Formula	Symmetry	Case	Theory	Remark	Result
terbium indium fluoride (TbInF4)	Cm	-	HSE06	4f levels left out	calculated E_g 3.36 eV
MgSb2O4	P42/mbc	temperature: 300	derived from AMSET without the carriers' screening of phonons (r²SCAN's bands fitted to HSE06's, with spin-orbit coupling), and from the phonons' Boltzmann equation (r²SCAN)	-	ZT_max (n-type, T = 900 K, κ_ph scaled from 300 K) 0.21
β-lutetium orthoborate	-	-	G0W0 with spin-orbit coupling	-	calculated E_g 7.89 eV
U4WMo intermetallic	P6/mmm	-	LDA	-	net magnetic moment μ 0.00 Bohr magnetons per atom
cadmium phosphorus triselenide (Cd2P2Se6)	R-3	-	PBEsol, with HSE06's band energies	-	μ(m*_DOS/m_0)^(3/2) for electrons 33 cm²/(V s); electron mobility μ_n parallel to c (tetragonal, trigonal or hexagonal symmetry) 120 cm²/(V s)
lead hafnium tin oxide (Pb4HfSn3O12)	R3	-	r²SCAN+rVV10	-	modulus of elasticity in shear 28 GPa; elastic modulus 70 GPa
SrLa2Si2S2	R-3m	spin-orbit: if heavy	phonons alone in r²SCAN, at 300 K	-	phonon contribution to the electrical resistivity at 300 K at the r2SCAN level, with any spin-orbit coupling (SOC) correction included 34.26 μΩ-cm; electron MFP at 300 K (r²SCAN, incl. SOC correction if any) 8.8 nm
Sb4Te3	P-3m1	-	r²SCAN+rVV10	-	net magnetic moment μ 0.00 Bohr magnetons per atom